{"formula": "hexagonal NiSn3 (10-10) surface", "sg": "P6_3/m, #176", "case": "12.2 Å film", "xc": "r2SCAN meta-GGA", "work function Φ [eV]": 4.30}
{"formula": "monoclinic RuPS (001) surface", "sg": "P2_1/c, #14", "case": "5.4 Å film", "xc": "r2SCAN meta-GGA", "work function Φ [eV]": 5.13}
{"formula": "Y3ScIr4", "sg": "P4/mmm", "case": "(110) surface, 11.6 Å film", "xc": "r2SCAN meta-GGA", "work function Φ [eV]": 3.72}
{"formula": "rhombohedral BaCa2Mg2Sn2 (10-11) surface", "sg": "R-3m, #166", "case": "4.3 Å film", "xc": "HSE06 hybrid DFT", "work function Φ [eV]": 3.18}